{"formula": "SrMnGeO5", "sg": "C2/c", "xc": "r2SCAN+U", "density ρ [g cm⁻³]": 5.07, "energy above the lowest-energy combination of other phases [meV/atom]": 19}